| Crystal | Space group | Theory | Remark | Result |
|---|---|---|---|---|
| BeTe(001) contacted by α-FeSi₂ | - | r2SCAN with HSE06 band edges | this method failed a lab check: a barrier's change between two contacts on one III–V crystal; this method failed a lab check: a barrier's change between two nitrides or other such compounds on Si or Ge | Schottky barrier to the conduction band 1.78 eV; Schottky barrier to the valence band 0.629 eV |
| Fm-3m Al(111) on Aea2 Si2CN4(100) | - | r2SCAN+rVV10 with HSE06 band edges | this method failed a lab check: a barrier's change between two metals on one substrate | Schottky barrier to the conduction band 2.83 eV; Schottky barrier to the valence band 2.94 eV |
| YN(100)/SnO(001) junction | - | r2SCAN+rVV10 with HSE06 band edges | - | VBO (YN − SnO) 0.108 eV; CBO (YN − SnO) 0.931 eV |
| HfNb2S3 | P-62m | r2SCAN | - | shear modulus 105 GPa; elastic modulus (E) 263 GPa |
| Bi₂MoO₆(100) deposited on MoSe₂(0001) | - | r2SCAN+rVV10 | - | W_sep 0.337 J m⁻²; shortest interfacial contact distance 3.00 Å; interfacial dipole energy 0.254 eV |
| Co₂AlSi₂(112̄0) deposited on Y₂S₃(101̄) | - | r2SCAN+rVV10 | - | shortest interfacial contact distance 2.31 Å; interfacial dipole energy 0.795 eV |
| PbTiO3/SrSnO3 on GdScO3(001) | - | a dielectric-dependent hybrid with spin–orbit coupling | this method failed a lab check: barrier for electrons | CBO (SrSnO₃ − PbTiO₃) 0.231 eV |
| KF(100) deposited on Si(100) | - | r2SCAN+rVV10 | - | W_sep 0.520 J m⁻²; shortest interfacial contact distance 2.11 Å; interfacial dipole energy -4.28 eV |
| InAs/In₀.₂₅Al₀.₇₅As₀.₁₈₇₅Sb₀.₈₁₂₅ heterojunction, coherently strained to (001)-oriented In₀.₈₇₅Al₀.₁₂₅As | - | HSE06 with spin–orbit coupling | - | CBO (In₀.₂₅Al₀.₇₅As₀.₁₈₇₅Sb₀.₈₁₂₅ − InAs) 1.29 eV; VBO (InAs − In₀.₂₅Al₀.₇₅As₀.₁₈₇₅Sb₀.₈₁₂₅) -0.302 eV; computed band gap of InAs 0.308 eV; computed band gap of In₀.₂₅Al₀.₇₅As₀.₁₈₇₅Sb₀.₈₁₂₅ 1.30 eV |
| LaOCl(001)/AgGaS₂(101) junction | - | r2SCAN+rVV10 with HSE06 band edges | - | VBO (LaOCl − AgGaS₂) -2.19 eV; CBO (LaOCl − AgGaS₂) 1.14 eV |
| ZnGa₂O₄(100)/tetragonal BaTiO₃(100) junction | - | r2SCAN+rVV10 with HSE06 band edges | - | VBO (ZnGa₂O₄ − BaTiO₃) -1.74 eV; CBO (ZnGa₂O₄ − BaTiO₃) -0.601 eV |
| BaF₂(111) deposited on Si(111) | - | r2SCAN+rVV10 | - | shortest interfacial contact distance 1.74 Å |
| Al₂Si₈C₉O | P2₁, #4 | r2SCAN+rVV10 | - | formation energy from the elements -0.51 eV atom⁻¹ |
| PdCoO₂(011̄2) deposited on SnO₂(110), lattice match 2 | - | r2SCAN+rVV10 | - | shortest interfacial contact distance 1.85 Å; interfacial dipole energy -1.16 eV |
| InGaN (In content 12.5%)/In₀.₁₈₇₅Al₀.₄₃₇₅Ga₀.₃₇₅N heterojunction, coherently strained to (0001)-oriented GaN | - | HSE06 with spin–orbit coupling | this method failed a lab check: barrier for holes | VBO (In₀.₁₂₅Ga₀.₈₇₅N − In₀.₁₈₇₅Al₀.₄₃₇₅Ga₀.₃₇₅N) 0.206 eV |
| BaAg₅(0001) deposited on SrCl₂(111) | - | r2SCAN+rVV10 | this method failed a lab check: work of separation | W_sep 0.344 J m⁻² |